Q: What does r2SCAN ΔSCF on r2SCAN+rVV10 geometries give for an N atom (bonded to 2 C, and to Cu of the surface) of intact adsorbed pyridine on clean Cu(111) (surface coverage 1.14 nm⁻²) (remark: not checked against measurements)?
A: The core-level N 1s binding-energy shift (relative to N bonded to 2 C in gaseous pyridine, after adding the adsorbate-free surface's work function) is -0.52 eV, the initial-state part of the N 1s shift (relative to N bonded to 2 C in gaseous pyridine, after adding the adsorbate-free surface's work function) is 2.61 eV and the final-state (screening) part of the N 1s shift (relative to N bonded to 2 C in gaseous pyridine, after adding the adsorbate-free surface's work function) is -3.13 eV.

Q: What does LDA give for a perovskite cell of 8 SrTiO3 units with 4 of its strontium atoms replaced by calcium ((110)-oriented film, -2% biaxial epitaxial strain, one SQS supercell, Pm symmetry, apc ≤ bpc) (remark: not checked against measurements; the perovskite cell's tilts and polarity may come from its cation order; for one orientation of the dopants)?
A: The mean octahedron–anion–octahedron bond angle is 159.3 ° and the largest deviation of α, β or γ from 90° is 2.0 °.

Q: What does PBEsol give for cubic zinc-blende GaN with 41.7% of the cations substituted by Sc (zero stress, one Ga28Sc20N48 special quasirandom structure (SQS)) (remark: not checked against measurements)?
A: The relative energy with respect to the wurtzite phase is 30.4 meV per formula unit.

Task: estimate the r2SCAN+rVV10 result for the reaction MoO2Cl2 → MoO2Cl2* (between the inhibitors) at a full inhibitor layer of ethanol (bound by EtOH → C2H5O* + ½ H2; 5.9 per nm²) on clean Mo(110) (1.54 nm² surface unit cell) (remark: not checked against measurements; the inhibitors move aside, over an unknown barrier; the top may be a constrained point on the way into the layer).
Answer: transition-state energy referenced to the reactants at infinite separation -0.94 eV